{"formula": "HfTa4Si3 (hafnium tantalum silicide)", "sg": "I4/mcm", "xc": "PET-OMat-S (machine-learned potential)", "volume per atom [Å³/atom]": 16.3}